DFT results

NiCp adsorbed on Al-terminated Ni2Al3(10-11) by rev-vdW-DF2 → shortest Ni-Al distance (adsorbate Ni, surface Al) 2.38 Å, longest Ni-C bond length in the adsorbate 2.13 Å, intra-adsorbate C–C bond length 1.43 Å